Calculations on SiH4 adsorbed on fluorinated bixbyite Y2O3(111), with 3.1 bridging F per nm² (coverage 0.52 per nm², intact) with rev-vdW-DF2//r²SCAN+rVV10 (remark: not checked against measurements) yield an adsorption energy, defined as E(adsorbate/surface) − E(surface) − E(free adsorbate) of -0.41 eV.
Calculations on MoO2Cl2 adsorbed on aminated monoclinic HfO2(001), with 3.8 bridging NH2 and 3.8 bridging OH per nm² (not dissociated, surface concentration 0.95E14 cm-2) with RPA@PBEsol//r²SCAN+rVV10 (remark: not checked against measurements; the surface is metastable, as it has a lower form) yield an adsorption energy, defined as E(adsorbate/surface) − E(surface) − E(free adsorbate) of -1.70 eV.
With ωB97M-V//r²SCAN+rVV10, we obtain for RuCp2 adsorbed on bare GaN(10-10) (coverage 1.01 per nm², intact) (remark: not checked against measurements; partly dissociated, with a bond stretched by over 18%) an adsorption energy, defined as E(adsorbate/surface) − E(surface) − E(free adsorbate) of -1.63 eV.
Calculations on SiMe3Cl adsorbed on bare anatase TiO2(101) (coverage 0.86 per nm², intact) with r²SCAN+rVV10 (remark: not checked against measurements; at best metastable, as a reacted form is lower in r2SCAN+rVV10) yield an adsorption energy, defined as E(adsorbate/surface) − E(surface) − E(free adsorbate) of -0.75 eV.
Calculations on Ru(acac)2(CO)2 adsorbed on Ru(0001) precovered with 15.7 Si per nm² (1.59 nm² cell, acac: acetylacetonate) with RPBE//rev-vdW-DF2 (remark: the same calculation in rev-vdW-DF2 missed its lab check on clean surfaces; the search may have missed a lower arrangement of the layer) yield an energy of adsorption (negative = exothermic) of 0.69 eV.
With RPBE-D3//r²SCAN+rVV10, we obtain for benzene adsorbed on α-cristobalite SiO2(101) with 4.9 single silanols per nm² (not dissociated, surface concentration 0.61E14 cm-2) (remark: the same calculation in r2SCAN+rVV10 missed its lab check) an adsorption energy, defined as E(adsorbate/surface) − E(surface) − E(free adsorbate) of -0.52 eV.
With rev-vdW-DF2, we obtain for cyclo[CH(CH2CH3)CH2CH2CH2CH2] adsorbed on Ru/Si-terminated CsCl-type RuSi(110) (remark: this method missed its lab check) an energy of adsorption (negative = exothermic) of -0.76 eV and a formation energy with CH4(g) and H2(g) as reference states of 3.88 eV.
Calculations on nitrogen adatom on the clean GaAs (110) surface (at an adsorbate coverage of 0.74 per square nanometre) with RPBE-D3//r²SCAN+rVV10 (remark: the same calculation in r2SCAN+rVV10 missed its lab check; a bond of the surface opens) yield an adsorption energy, defined as E(adsorbate/surface) − E(surface) − E(free adsorbate) of -3.27 eV and an adsorption energy relative to ½ N2 of 1.79 eV.